Computed values

## Cs2SnF6 (space group Fm-3m)
r2SCAN results
cell parameter a: 9.168 Å
calculated density: 4.298 g/cm^3
mean NN distance: 2.259 Å

## PtCu5Al4 (space group P3m1), -1.2% biaxial strain in the (0001) plane
r2SCAN results
cell parameter a: 2.679 Å
c-axis lattice parameter: 21.41 Å
calculated density: 7.746 g/cm^3
mean NN distance: 2.572 Å
min. Al–1NN distance: 2.532 Å
longest Al bond length in the first coordination shell: 2.874 Å